{"formula": "sphalerite ZnSe", "xc": "PET-MAD-S 1.6 (machine-learned potential)", "highest phonon frequency at q = 0 for the cell used in the calculation [1/cm]": 211.2}
{"formula": "Li4Ti2SiGeO10", "sg": "P-4m2", "xc": "PBEsol", "highest phonon frequency at q = 0 for the cell used in the calculation [1/cm]": 935.0, "direction-averaged hole mass m_h (harmonic mean) [mₑ]": 1.518}